DFT results

At the r2SCAN level, Zn11Ni2 (space group No. 217) shows a net magnetization of 0.00 μB/atom.
At the r2SCANh level, chalcopyrite copper gallium telluride shows a net magnetization of 0.00 μB/atom.
At the r2SCAN level, BiSnLa (space group No. 63) shows a net magnetization of 0.00 μB/atom.
At the r2SCAN level, MoSc16Bi15S48 (space group No. 146) (remark: the magnetic order is undecided) shows a net magnetization of 0.04 μB/atom.